According to r2SCAN+rVV10, the reaction HfCp(NMe2)3 → Hf(C5H5)(NMe2)2* + NMe2* (dissociative adsorption) on bare TiN(100) (1.16 nm² cell) (remark: crowded by its periodic images; its electronic state is in doubt) has a QTAIM (Bader) charge of the reacting Ti atom at the transition state of 1.90 e, a QTAIM (Bader) charge of the reacting Hf atom at the transition state of 2.23 e and a QTAIM (Bader) charge of the reacting N atom at the transition state of -1.20 e.